scheelite-type sodium pertechnetate in I4<sub>1</sub>/a, hole transport
functional: r2SCAN + spin-orbit coupling
thermopower at 900 K for a doping level of 1e+18 cm⁻³: 888 uV/K
thermopower at 900 K for a doping level of 1e+19 cm⁻³: 690 uV/K
thermopower at 900 K for a doping level of 1e+20 cm⁻³: 492 uV/K
thermopower at 900 K for a doping level of 1e+21 cm⁻³: 295 uV/K

ZnSbF<sub>7</sub> in Imma, electrons in the conduction band
functional: HSE06 + spin-orbit coupling
thermopower at 900 K for a doping level of 1e+18 cm⁻³: -594 uV/K
thermopower at 900 K for a doping level of 1e+19 cm⁻³: -396 uV/K
thermopower at 900 K for a doping level of 1e+20 cm⁻³: -206 uV/K
thermopower at 900 K for a doping level of 1e+21 cm⁻³: -65 uV/K

HfV2O7 in Pa-3, holes
functional: HSE06 + spin-orbit coupling
remark: The holes are so heavy that they may hop rather than move in bands, which the calculation assumes
thermopower at 900 K for a doping level of 1e+18 cm⁻³: 835 uV/K
thermopower at 900 K for a doping level of 1e+19 cm⁻³: 637 uV/K
thermopower at 900 K for a doping level of 1e+20 cm⁻³: 438 uV/K
thermopower at 900 K for a doping level of 1e+21 cm⁻³: 239 uV/K

LiMgPO4 in Pnma, electrons
functional: r2SCAN + spin-orbit coupling
thermopower at 900 K for a doping level of 1e+18 cm⁻³: -552 uV/K
thermopower at 900 K for a doping level of 1e+19 cm⁻³: -355 uV/K
thermopower at 900 K for a doping level of 1e+20 cm⁻³: -170 uV/K

thallium chlorate in R3m, hole transport
functional: HSE06 + spin-orbit coupling
thermopower at 900 K for a doping level of 1e+18 cm⁻³: 841 uV/K
thermopower at 900 K for a doping level of 1e+19 cm⁻³: 643 uV/K
thermopower at 900 K for a doping level of 1e+20 cm⁻³: 444 uV/K
thermopower at 900 K for a doping level of 1e+21 cm⁻³: 248 uV/K

ordered Mg<sub>0.5</sub>Zn<sub>0.5</sub>S in Pmn2<sub>1</sub>, electrons in the conduction band
functional: HSE06 + spin-orbit coupling
thermopower at 900 K for a doping level of 1e+18 cm⁻³: -455 uV/K
thermopower at 900 K for a doping level of 1e+19 cm⁻³: -261 uV/K
thermopower at 900 K for a doping level of 1e+20 cm⁻³: -101 uV/K

bismuth(III) carbonate in I2<sub>1</sub>3, hole transport
functional: r2SCAN + spin-orbit coupling
thermopower at 900 K for a doping level of 1e+18 cm⁻³: 776 uV/K
thermopower at 900 K for a doping level of 1e+19 cm⁻³: 578 uV/K
thermopower at 900 K for a doping level of 1e+20 cm⁻³: 380 uV/K
thermopower at 900 K for a doping level of 1e+21 cm⁻³: 184 uV/K

antiperovskite Mg<sub>3</sub>AsN, electrons in the conduction band
functional: HSE06 + spin-orbit coupling
thermopower at 900 K for a doping level of 1e+18 cm⁻³: -645 uV/K
thermopower at 900 K for a doping level of 1e+19 cm⁻³: -448 uV/K
thermopower at 900 K for a doping level of 1e+20 cm⁻³: -255 uV/K
thermopower at 900 K for a doping level of 1e+21 cm⁻³: -97 uV/K

ZnPtO3 in R-3, holes
functional: r2SCAN + spin-orbit coupling
thermopower at 900 K for a doping level of 1e+18 cm⁻³: 838 uV/K
thermopower at 900 K for a doping level of 1e+19 cm⁻³: 640 uV/K
thermopower at 900 K for a doping level of 1e+20 cm⁻³: 442 uV/K
thermopower at 900 K for a doping level of 1e+21 cm⁻³: 243 uV/K

BaS<sub>3</sub>O<sub>9</sub> in P2<sub>1</sub>, hole transport
functional: r2SCAN + spin-orbit coupling
remark: The holes are so heavy that they may hop rather than move in bands, which the calculation assumes
thermopower at 900 K for a doping level of 1e+18 cm⁻³: 807 uV/K
thermopower at 900 K for a doping level of 1e+19 cm⁻³: 608 uV/K
thermopower at 900 K for a doping level of 1e+20 cm⁻³: 409 uV/K
thermopower at 900 K for a doping level of 1e+21 cm⁻³: 205 uV/K

Ca<sub>2</sub>Zn<sub>2</sub>P<sub>3</sub> in C2/m, electrons in the conduction band
functional: HSE06 + spin-orbit coupling
thermopower at 900 K for a doping level of 1e+18 cm⁻³: -526 uV/K
thermopower at 900 K for a doping level of 1e+19 cm⁻³: -423 uV/K
thermopower at 900 K for a doping level of 1e+20 cm⁻³: -227 uV/K
thermopower at 900 K for a doping level of 1e+21 cm⁻³: -49 uV/K

ZnPt<sub>3</sub>O<sub>6</sub> in Cmmm, electrons in the conduction band
functional: HSE06 + spin-orbit coupling
thermopower at 900 K for a doping level of 1e+18 cm⁻³: -350 uV/K
thermopower at 900 K for a doping level of 1e+19 cm⁻³: -561 uV/K
thermopower at 900 K for a doping level of 1e+20 cm⁻³: -374 uV/K
thermopower at 900 K for a doping level of 1e+21 cm⁻³: -200 uV/K

Cu2ZnSiTeSe3 in Cm, electrons
functional: r2SCAN + spin-orbit coupling
remark: The undoped crystal's own electrons and holes change the coefficient by 10 μV/K or more up to 10¹⁸ per cm³ at 900 K, and the second set's often at heavier doping and lower temperature too. Those values hang on the gap, and on giving electrons and holes the same relaxation time. r2SCAN usually makes a gap too narrow. HSE06 gives these bands a gap of 1.27 eV
thermopower at 900 K for a doping level of 1e+18 cm⁻³: -354 uV/K
thermopower at 900 K for a doping level of 1e+19 cm⁻³: -297 uV/K
thermopower at 900 K for a doping level of 1e+20 cm⁻³: -151 uV/K

BaAg2Hg2O4 in P4/nbm, electrons
functional: HSE06 + spin-orbit coupling
thermopower at 900 K for a doping level of 1e+18 cm⁻³: -494 uV/K
thermopower at 900 K for a doping level of 1e+19 cm⁻³: -298 uV/K
thermopower at 900 K for a doping level of 1e+20 cm⁻³: -126 uV/K

CaZnSi in P63/mmc, electrons
functional: r2SCAN + spin-orbit coupling
remark: The undoped crystal's own electrons and holes change the coefficient by 10 μV/K or more up to 10²¹ per cm³ at 300 K, up to 10²¹ at 600 K and up to 10²¹ at 900 K, and the second set's often at heavier doping and lower temperature too. Those values hang on the overlap, and on giving electrons and holes the same relaxation time. r2SCAN can close a real gap. HSE06 gives these bands no gap
thermopower at 900 K for a doping level of 1e+18 cm⁻³: -25 uV/K
thermopower at 900 K for a doping level of 1e+19 cm⁻³: -26 uV/K
thermopower at 900 K for a doping level of 1e+20 cm⁻³: -34 uV/K
thermopower at 900 K for a doping level of 1e+21 cm⁻³: -76 uV/K

SrLa<sub>2</sub>S<sub>2</sub>F<sub>4</sub> in I4/mmm, electrons in the conduction band
functional: r2SCAN + spin-orbit coupling
thermopower at 900 K for a doping level of 1e+18 cm⁻³: -591 uV/K
thermopower at 900 K for a doping level of 1e+19 cm⁻³: -393 uV/K
thermopower at 900 K for a doping level of 1e+20 cm⁻³: -198 uV/K
thermopower at 900 K for a doping level of 1e+21 cm⁻³: -39 uV/K

CsTh2(PO4)3 in C2/c, electrons
functional: r2SCAN + spin-orbit coupling
remark: The electrons are so heavy that they may hop rather than move in bands, which the calculation assumes
thermopower at 900 K for a doping level of 1e+18 cm⁻³: -850 uV/K
thermopower at 900 K for a doping level of 1e+19 cm⁻³: -652 uV/K
thermopower at 900 K for a doping level of 1e+20 cm⁻³: -453 uV/K
thermopower at 900 K for a doping level of 1e+21 cm⁻³: -253 uV/K

La<sub>2</sub>Ti<sub>4</sub>O<sub>11</sub> in C2/c, hole transport
functional: r2SCAN + spin-orbit coupling
thermopower at 900 K for a doping level of 1e+18 cm⁻³: 831 uV/K
thermopower at 900 K for a doping level of 1e+19 cm⁻³: 633 uV/K
thermopower at 900 K for a doping level of 1e+20 cm⁻³: 434 uV/K
thermopower at 900 K for a doping level of 1e+21 cm⁻³: 238 uV/K

MgBe<sub>2</sub>P<sub>2</sub> in P-3m1, hole transport
functional: r2SCAN + spin-orbit coupling
remark: The undoped crystal's own electrons and holes change the coefficient by 10 μV/K or more up to 10¹⁸ per cm³ at 900 K, and the second set's often at heavier doping and lower temperature too. Those values hang on the gap, and on giving electrons and holes the same relaxation time. r2SCAN usually makes a gap too narrow. HSE06 gives these bands a gap of 1.26 eV
thermopower at 900 K for a doping level of 1e+18 cm⁻³: 628 uV/K
thermopower at 900 K for a doping level of 1e+19 cm⁻³: 457 uV/K
thermopower at 900 K for a doping level of 1e+20 cm⁻³: 264 uV/K
thermopower at 900 K for a doping level of 1e+21 cm⁻³: 108 uV/K

wadsleyite (Mg2SiO4) in Imma, electrons
functional: HSE06 + spin-orbit coupling
thermopower at 900 K for a doping level of 1e+18 cm⁻³: -519 uV/K
thermopower at 900 K for a doping level of 1e+19 cm⁻³: -322 uV/K
thermopower at 900 K for a doping level of 1e+20 cm⁻³: -143 uV/K

La2Sn2O7 in Fd-3m, holes
functional: r2SCAN + spin-orbit coupling
thermopower at 900 K for a doping level of 1e+18 cm⁻³: 808 uV/K
thermopower at 900 K for a doping level of 1e+19 cm⁻³: 610 uV/K
thermopower at 900 K for a doping level of 1e+20 cm⁻³: 412 uV/K
thermopower at 900 K for a doping level of 1e+21 cm⁻³: 217 uV/K

Al<sub>2</sub>WO<sub>6</sub> in P4<sub>2</sub>/mnm, electrons in the conduction band
functional: r2SCAN + spin-orbit coupling
thermopower at 900 K for a doping level of 1e+18 cm⁻³: -666 uV/K
thermopower at 900 K for a doping level of 1e+19 cm⁻³: -468 uV/K
thermopower at 900 K for a doping level of 1e+20 cm⁻³: -274 uV/K
thermopower at 900 K for a doping level of 1e+21 cm⁻³: -107 uV/K

bismuth niobate in C2/c, electrons in the conduction band
functional: r2SCAN + spin-orbit coupling
thermopower at 900 K for a doping level of 1e+18 cm⁻³: -796 uV/K
thermopower at 900 K for a doping level of 1e+19 cm⁻³: -598 uV/K
thermopower at 900 K for a doping level of 1e+20 cm⁻³: -400 uV/K
thermopower at 900 K for a doping level of 1e+21 cm⁻³: -210 uV/K

lanthanum metaphosphate in C222<sub>1</sub>, hole transport
functional: r2SCAN + spin-orbit coupling
thermopower at 900 K for a doping level of 1e+18 cm⁻³: 791 uV/K
thermopower at 900 K for a doping level of 1e+19 cm⁻³: 592 uV/K
thermopower at 900 K for a doping level of 1e+20 cm⁻³: 393 uV/K
thermopower at 900 K for a doping level of 1e+21 cm⁻³: 190 uV/K

SrAg<sub>2</sub>SiSe<sub>2</sub>S<sub>2</sub> in C2, hole transport
functional: r2SCAN + spin-orbit coupling
remark: The undoped crystal's own electrons and holes change the coefficient by 10 μV/K or more up to 10¹⁸ per cm³ at 900 K, and the second set's often at heavier doping and lower temperature too. Those values hang on the gap, and on giving electrons and holes the same relaxation time. r2SCAN usually makes a gap too narrow. HSE06 gives these bands a gap of 1.35 eV
thermopower at 900 K for a doping level of 1e+18 cm⁻³: 503 uV/K
thermopower at 900 K for a doping level of 1e+19 cm⁻³: 332 uV/K
thermopower at 900 K for a doping level of 1e+20 cm⁻³: 153 uV/K

ordered ZrTe<sub>0.5</sub>S<sub>1.5</sub> in C2/m, electrons in the conduction band
functional: HSE06 + spin-orbit coupling
thermopower at 900 K for a doping level of 1e+18 cm⁻³: 130 uV/K
thermopower at 900 K for a doping level of 1e+19 cm⁻³: 53 uV/K
thermopower at 900 K for a doping level of 1e+20 cm⁻³: -285 uV/K
thermopower at 900 K for a doping level of 1e+21 cm⁻³: -159 uV/K

Ba<sub>2</sub>ZrTaS<sub>6</sub> in P2<sub>1</sub>/c, hole transport
functional: r2SCAN + spin-orbit coupling
remark: The undoped crystal's own electrons and holes change the coefficient by 10 μV/K or more up to 10²¹ per cm³ at 300 K, up to 10²¹ at 600 K and up to 10²¹ at 900 K, and the second set's often at heavier doping and lower temperature too. Those values, of which some even have their sign reversed, hang on the overlap, and on giving electrons and holes the same relaxation time. r2SCAN can close a real gap. HSE06 gives these bands no gap
thermopower at 900 K for a doping level of 1e+18 cm⁻³: -29 uV/K
thermopower at 900 K for a doping level of 1e+19 cm⁻³: -29 uV/K
thermopower at 900 K for a doping level of 1e+20 cm⁻³: -30 uV/K
thermopower at 900 K for a doping level of 1e+21 cm⁻³: -38 uV/K

arsenic pentoxide in P4<sub>1</sub>2<sub>1</sub>2, hole transport
functional: r2SCAN + spin-orbit coupling
remark: The holes are so heavy that they may hop rather than move in bands, which the calculation assumes
thermopower at 900 K for a doping level of 1e+18 cm⁻³: 799 uV/K
thermopower at 900 K for a doping level of 1e+19 cm⁻³: 600 uV/K
thermopower at 900 K for a doping level of 1e+20 cm⁻³: 402 uV/K
thermopower at 900 K for a doping level of 1e+21 cm⁻³: 206 uV/K

Cu<sub>2</sub>MgSiSe<sub>2</sub>S<sub>2</sub> in C2, hole transport
functional: r2SCAN + spin-orbit coupling
thermopower at 900 K for a doping level of 1e+18 cm⁻³: 800 uV/K
thermopower at 900 K for a doping level of 1e+19 cm⁻³: 602 uV/K
thermopower at 900 K for a doping level of 1e+20 cm⁻³: 405 uV/K
thermopower at 900 K for a doping level of 1e+21 cm⁻³: 219 uV/K

defect chalcopyrite zinc aluminum selenide, hole transport
functional: HSE06 + spin-orbit coupling
thermopower at 900 K for a doping level of 1e+18 cm⁻³: 762 uV/K
thermopower at 900 K for a doping level of 1e+19 cm⁻³: 564 uV/K
thermopower at 900 K for a doping level of 1e+20 cm⁻³: 367 uV/K
thermopower at 900 K for a doping level of 1e+21 cm⁻³: 183 uV/K

sodium trithiophosphate in Cmc2<sub>1</sub>, hole transport
functional: r2SCAN + spin-orbit coupling
remark: The holes are so heavy that they may hop rather than move in bands, which the calculation assumes
thermopower at 900 K for a doping level of 1e+18 cm⁻³: 822 uV/K
thermopower at 900 K for a doping level of 1e+19 cm⁻³: 624 uV/K
thermopower at 900 K for a doping level of 1e+20 cm⁻³: 426 uV/K
thermopower at 900 K for a doping level of 1e+21 cm⁻³: 227 uV/K

SrCaZnSb<sub>2</sub> in Cmc2<sub>1</sub>, hole transport
functional: r2SCAN + spin-orbit coupling
remark: The undoped crystal's own electrons and holes change the coefficient by 10 μV/K or more up to 10¹⁹ per cm³ at 600 K and up to 10¹⁹ at 900 K, and the second set's often at heavier doping and lower temperature too. Those values, of which some even have their sign reversed, hang on the gap, and on giving electrons and holes the same relaxation time. r2SCAN usually makes a gap too narrow. HSE06 gives these bands a gap of 0.42 eV
thermopower at 900 K for a doping level of 1e+18 cm⁻³: -15 uV/K
thermopower at 900 K for a doping level of 1e+19 cm⁻³: 147 uV/K
thermopower at 900 K for a doping level of 1e+20 cm⁻³: 165 uV/K